We ran MACE-MPA-0 (machine-learned potential) on Ta4Rh (I4/m) and found that its formation energy from the elements is -0.2 eV/atom.
We ran r2SCAN meta-GGA on trigonal Be4 Mg2 Se3 Te3 (P3m1) and found that its formation energy from the elements is -0.8 eV/atom.
When CsMg3CdAs3 (Pmm2) is calculated with MACE-MPA-0 (machine-learned potential), the formation energy from the elements is -0.6 eV/atom.
When monoclinic Cd2 Hf1 N4 Zr1 (P2/m) is calculated with rev-vdW-DF2, the formation energy from the elements is -0.9 eV/atom.
We ran r2SCAN meta-GGA on CsAuZnSe2 (Cmme) and found that its formation energy from the elements is -0.9 eV/atom.
When SnSTe (Aem2) is calculated with rev-vdW-DF2, the formation energy from the elements is -0.2 eV/atom.
We ran r2SCAN meta-GGA on orthorhombic O4 Rb3 Sb1 (Imm2) and found that its formation energy from the elements is -1.7 eV/atom.
When hexagonal Nb1 Rh2 (P6₃/mmc) is calculated with BEEF-vdW (remark: doubtful: it includes the strain energy of another functional's geometry), the formation energy from the elements is -0.2 eV/atom.
We ran DFT (PBEsol) on trigonal Ag3 C6 Fe1 N6 (P3̄1m) and found that its formation energy from the elements is 0.4 eV/atom.
When orthorhombic Al1 Ga1 N3 Y1 (Imm2) is calculated with WC (remark: doubtful: it includes the strain energy of another functional's geometry), the formation energy from the elements is -1.2 eV/atom.
When tetragonal Ag2 Au8 Nb1 Ta1 (P4/mmm) is calculated with DFT-LDA (remark: doubtful: it includes the strain energy of another functional's geometry), the formation energy from the elements is -0.1 eV/atom.
When tetragonal Ag2 Cu1 Se4 Ti1 (I4̄) is calculated with r2SCAN meta-GGA, the formation energy from the elements is -0.5 eV/atom.
When rhombohedral N5 Si1 Zr4 (R3̄m) is calculated with r2SCAN meta-GGA, the formation energy from the elements is -1.5 eV/atom.
When AgSbS (Pnma) is calculated with SevenNet-l3i5 (machine-learned potential), the formation energy from the elements is -0.1 eV/atom.
We ran MACE-MPA-0 (machine-learned potential) on tetragonal Co3 Hf2 Zr1 (P4/mmm) and found that its formation energy from the elements is -0.4 eV/atom.
When Mn5Ni (P-62m) is calculated with r2SCAN meta-GGA, the formation energy from the elements is 0.4 eV/atom.